formula  system  theory  remark  Ta effective coordination number  mean bond length of tantalum atoms [Å]  Hf effective coordination number  mean bond length of hafnium atoms [Å]  Ca effective coordination number  mean bond length of calcium atoms [Å]
P42/nmc tetragonal HfO₂ containing 6.25% calcium and 12.5% tantalum on the metal sites  stress-free, one quasi-random Hf26Ta4Ca2O64 cell  r2SCAN+rVV10  the tetragonal cell is distorted, and is tetragonal only on average  5.5  1.976  6.3  2.119  7.5  2.350